We ran PET-OMat-S (machine-learned potential) on the tantalum tin selenide TaSnSe$_{4}$ [P$\bar{3}$m1] (remark: doubtful: it includes the strain energy of another functional's geometry) and found that its formation energy per atom is -0.4 eV atom⁻¹.
When a two-dimensional crystal of ordered Sn$_{0.5}$Ge$_{0.5}$Se$_{2}$ is calculated with DFT-PBEsol, the formation energy per atom is -0.2 eV atom⁻¹.
When WNb$_{2}$Mo$_{3}$Co$_{7}$ intermetallic [R3m] is calculated with SevenNet-l3i5 (machine-learned potential), the formation energy per atom is -0.1 eV atom⁻¹.
We ran rev-vdW-DF2 on the tungsten tin selenide WSnSe$_{4}$ [P3m1] and found that its formation energy per atom is -0.2 eV atom⁻¹.
We ran DFT-r2SCAN on Mn2FeO3 [P-3m1] (remark: doubtful: it includes the strain energy of another functional's geometry) and found that its formation energy per atom is -1.6 eV atom⁻¹.
We ran PET-OMat-S (machine-learned potential) on the hafnium vanadium silicide HfVSi$_{2}$ [R$\bar{3}$m] and found that its formation energy per atom is -0.3 eV atom⁻¹.
When Ba2TiPbO6 [P4mm] is calculated with DFT-PBE, the formation energy per atom is -2.4 eV atom⁻¹.
When YSiGeNbSe$_{8}$ [I$\bar{4}$m2] is calculated with DFT-r2SCAN, the formation energy per atom is -0.7 eV atom⁻¹.
We ran MACE-MPA-0 (machine-learned potential) on the lanthanum gallium aluminum oxide La$_{2}$GaAlO$_{6}$ [C2/m] and found that its formation energy per atom is -3.1 eV atom⁻¹.
We ran PET-OMat-S (machine-learned potential) on In4B4As3Sb5 [Pmm2] and found that its formation energy per atom is 0.3 eV atom⁻¹.
When ordered Ta$_{0.5}$Nb$_{0.5}$C [C2/m] is calculated with DFT (LDA) (remark: doubtful: it includes the strain energy of another functional's geometry), the formation energy per atom is -0.7 eV atom⁻¹.
When the magnesium ruthenium phosphide MgRuP$_{2}$ [R3m] is calculated with DFT-PBE, the formation energy per atom is -0.1 eV atom⁻¹.
We ran PET-OMat-S (machine-learned potential) on Ga$_{4}$N$_{3}$As [P3m1] and found that its formation energy per atom is -0.2 eV atom⁻¹.
We ran revPBE on tetragonal WO3 [P4/ncc] and found that its formation energy per atom is -2.1 eV atom⁻¹. In the lab, WO3 (monoclinic, P21/c) shows a formation enthalpy of -842.7 kJ/mol (298 K).
We ran DFT-PBE on the barium lead zirconium oxide BaPbZr$_{2}$O$_{6}$ [P4/mmm] and found that its formation energy per atom is -2.9 eV atom⁻¹.
We ran DFT (LDA) on TaOs$_{2}$Al intermetallic [Fm$\bar{3}$m] and found that its formation energy per atom is -0.5 eV atom⁻¹.
We ran DFT-PBE on the palladium selenide PdSe [P4$_{2}$/m] and found that its formation energy per atom is -0.3 eV atom⁻¹.
We ran DFT-PBEsol on the sodium lithium iron selenide Na$_{3}$LiFe$_{4}$Se$_{8}$ [P1] (remark: doubtful: it includes the strain energy of another functional's geometry) and found that its formation energy per atom is -0.5 eV atom⁻¹.
When Ca$_{2}$PH [P3m1] is calculated with DFT-PBEsol, the formation energy per atom is -0.8 eV atom⁻¹.
We ran DFT-r2SCAN on Ba2FeVO6 [Pmm2] (remark: doubtful: it includes the strain energy of another functional's geometry) and found that its formation energy per atom is -2.6 eV atom⁻¹.
When Zr2TiVSi4 [Pmm2] is calculated with DFT-PBEsol, the formation energy per atom is -0.6 eV atom⁻¹.
We ran AM05 on Sc$_{2}$GeHfO$_{7}$ [Cm] and found that its formation energy per atom is -3.0 eV atom⁻¹.
We ran optB88-vdW on Fe4SeTe3 [P4mm] (remark: doubtful: it includes the strain energy of another functional's geometry) and found that its formation energy per atom is 0.1 eV atom⁻¹.
When ScSbO$_{4}$ [I4$_{1}$/amd] is calculated with WC (remark: doubtful: it includes the strain energy of another functional's geometry), the formation energy per atom is -2.1 eV atom⁻¹.
We ran DFT-PBE on Ga$_{2}$In$_{2}$P$_{3}$Sb [Amm2] and found that its formation energy per atom is -0.2 eV atom⁻¹.
We ran PBEsol+D3(BJ) on Hg$_{6}$S$_{4}$SeTe [P3m1] (remark: doubtful: it includes the strain energy of another functional's geometry) and found that its formation energy per atom is -0.2 eV atom⁻¹.
When In$_{3}$PAs$_{2}$ [C2] (C2 order with 56% unlike pairs) is calculated with WC (remark: doubtful: it includes the strain energy of another functional's geometry), the formation energy per atom is -0.2 eV atom⁻¹.
We ran LAK on inverse perovskite SrLiH$_{3}$ [Pm$\bar{3}$m] and found that its formation energy per atom is -0.6 eV atom⁻¹.
When the vanadium osmium boride V$_{2}$OsB$_{2}$ [P4/mnc] is calculated with DFT-PBE, the formation energy per atom is -0.6 eV atom⁻¹.
We ran revTPSS on MoRuCN [P6$_{3}$mc] (remark: doubtful: it includes the strain energy of another functional's geometry) and found that its formation energy per atom is 0.2 eV atom⁻¹.
When TaWC2 [P-3m1] is calculated with DFT-PBE, the formation energy per atom is -0.1 eV atom⁻¹.
We ran PET-MAD-S 1.6 (machine-learned potential) on ordered HfSe$_{0.5}$S$_{0.5}$ [Imm2] and found that its formation energy per atom is -1.5 eV atom⁻¹.